At the r²SCAN+rVV10 level, the reaction CH3(g) + H* → CH4(g) (abstraction by a radical) at a surface Si atom on hydrogen-terminated Si(001)-2×1 surface (cell area 2.36 nm²) (remark: its k-points omit Γ, so the gap may be too wide) shows a lowest unoccupied level of the slab (after the step, with any gaseous product gone, relative to vacuum) of -3.90 eV.